Calculated properties

r²SCAN predicts that an Al substitutional on Si paired with a F substitutional on O in alpha-quartz silica in P3_221 (charge 0, C1 symmetry, atom: the defect's F, with 1 Si and 1 Al as neighbours) has a valence angle ∠(Si–F–Al) of 142 degrees.